## BaNiO3 (P63mc), +2% biaxial strain in the (10-10) plane
DFT-PBEsol results
remark: doubtful
effective mass of electrons: 1.56 mₑ

## Sc4TeSe5 (C2)
DFT-r2SCAN results
remark: doubtful
effective mass of electrons: 1.24 mₑ

## NaMoGa₂F₆ (Fm-3m, No. 225)
MS1 results
effective mass of electrons: 0.55 mₑ

## C₁₈H₁₀Cl₂O₂S₂ (P-1, No. 2)
r2SCAN+D3(BJ) results
remark: doubtful
effective mass of electrons: 5.50 mₑ

## LaInS₂ (R-3m, No. 166), at a pressure of 0.5 GPa
DFT-HSE06 results
effective mass of electrons: 1.04 mₑ

## GeH₃BCl₅AsSi (P2₁/m, No. 11), at a pressure of 1 GPa
r2SCAN+D3(BJ) results
effective mass of electrons: 1.90 mₑ

## KIrS₂ (R-3m, No. 166)
LDA (VWN) results
effective mass of electrons: 0.37 mₑ

## Rb₂CdGeTe₄ (I-42m, No. 121)
DFT-r2SCAN results
effective mass of electrons: 0.38 mₑ

## La₂AgAuO₄ (P-1, No. 2), uniaxially strained by +2% along [010]
SCAN results
effective mass of electrons: 0.62 mₑ

## MgBe7S5Se3 (P3m1)
vdW-DF2 results
effective mass of electrons: 0.54 mₑ

## thallium pentasulfide (Tl₂S₅) (C2/m, No. 12)
OFR2 results
effective mass of electrons: 0.30 mₑ

## Pb₂Sn₂HgS₅ (Cm, No. 8), +1.5% biaxial (001) strain at constant perpendicular cell length
SCAN+rVV10 results
effective mass of electrons: 0.33 mₑ

## Cs₂HfClBr₅ (I4mm, No. 107)
DFT-r2SCAN results
remark: doubtful
effective mass of electrons: 1.59 mₑ

## C₅H₄N₂O₃S₂ (P-1, No. 2), at a pressure of 2 GPa
r2SCAN+D3(BJ) results
effective mass of electrons: 2.00 mₑ

## SbSe₂ (C2/m, No. 12), +2% (001) biaxial strain
DFT (LDA) results
remark: doubtful
effective mass of electrons: 0.19 mₑ

## Cd₃HgSeS₃ (Imm2, No. 44)
DFT-PBEsol results
effective mass of electrons: 0.05 mₑ